Ta2Nb3C5 (Immm) by MACE-MPA-0 (machine-learned potential) → softest optical mode frequency at q = 0 (negative if unstable) 93.82 cm⁻¹
ScLuO$_{3}$ (P3m1), ε$_{biax}$ = +2.4% in the (0001) plane, all other strains zero by DFT (PBEsol) → softest optical mode frequency at q = 0 (negative if unstable) 141.7 cm⁻¹, ⟨ε$_{∞}$⟩ 4.772, polarization-averaged long-wavelength refractive index 2.185, optical anisotropy Δn (n$_{e}$ − n$_{o}$) -0.048
NaLaMoO$_{5}$ (P4/nmm) by PET-MAD-S 1.6 (machine-learned potential) → softest optical mode frequency at q = 0 (negative if unstable) -63.13 cm⁻¹
wurtzite InP (P63mc), -1% biaxial strain in the (0001) plane by PET-OMAD-S+D3(BJ) (machine-learned potential) → softest optical mode frequency at q = 0 (negative if unstable) 49.39 cm⁻¹